First-principles data

Formula; Space group; Case; Method; Result
trigonal Pd2AuSn2; P3m1; (11-20) surface plane; the study of adsorption in the RPA (on RPBE's orbitals and structures); "ΔE_RPA(top − best non-top site) for CO -0.13 eV; RPA energy of H at the top site relative to its most stable non-top site 0.23 eV"
MoPd7; I4/mmm; (001) surface; the study of adsorption in the RPA (on RPBE's orbitals and structures); "ΔE_RPA(top − best non-top site) for CO 0.31 eV; RPA energy of H at the top site relative to its most stable non-top site 0.67 eV"
orthorhombic Ta2NbPd3; Pmma; (100) surface plane; the study of adsorption in the RPA (on RPBE's orbitals and structures); ΔE_RPA(top − best non-top site) for CO 0.54 eV
orthorhombic Dy4Ni3Ir; Pmm2; (001) surface plane; the study of adsorption in the RPA (on RPBE's orbitals and structures); ΔE_RPA(top − best non-top site) for CO 0.27 eV
rock-salt HfN; -; (100) surface plane; the study of adsorption in the RPA (on RPBE's orbitals and structures); ΔE_RPA(top − best non-top site) for CO 0.03 eV
tetragonal MgTa2Pd9; I4/mmm; (001) surface plane; the study of adsorption in the RPA (on RPBE's orbitals and structures); ΔE_RPA(top − best non-top site) for CO -0.34 eV
orthorhombic Zr2Zn3Ga3; Pmmm; (001) surface plane; the study of adsorption in the RPA (on RPBE's orbitals and structures); ΔE_RPA(top − best non-top site) for CO -0.07 eV
ZrNbC2; R-3m; (10-14) surface; the study of adsorption in the RPA (on RPBE's orbitals and structures); ΔE_RPA(top − best non-top site) for CO 0.01 eV
cubic CoAl2; Fd-3m; (111) surface plane; the study of adsorption in the RPA (on RPBE's orbitals and structures); ΔE_RPA(top − best non-top site) for CO 0.23 eV
AuCu3-type YPt3; -; (111) surface plane; the study of adsorption in the RPA (on RPBE's orbitals and structures); ΔE_RPA(top − best non-top site) for CO -0.01 eV
C49-TiSi2; -; (131) surface plane, sites: 2; the study of adsorption in the RPA (on RPBE's orbitals and structures); ΔE_RPA(top − best non-top site) for CO -0.41 eV
Cu3Au-type Pt3Cd; -; (111) surface plane; the study of adsorption in the RPA (on RPBE's orbitals and structures); "ΔE_RPA(top − best non-top site) for CO 0.19 eV; RPA energy of H at the top site relative to its most stable non-top site 0.29 eV"
orthorhombic LaRh2Ge; Cmcm; (010) surface plane; the study of adsorption in the RPA (on RPBE's orbitals and structures); ΔE_RPA(top − best non-top site) for CO -0.39 eV
MnGaSi; I4/mmm; (001) surface; the study of adsorption in the RPA (on RPBE's orbitals and structures); ΔE_RPA(top − best non-top site) for CO 0.06 eV
orthorhombic Zr2TiRh3; Immm; (001) surface plane; the study of adsorption in the RPA (on RPBE's orbitals and structures); ΔE_RPA(top − best non-top site) for CO 0.21 eV
orthorhombic Mg2Rh3In; Cmmm; (010) surface plane; the study of adsorption in the RPA (on RPBE's orbitals and structures); ΔE_RPA(top − best non-top site) for CO -0.12 eV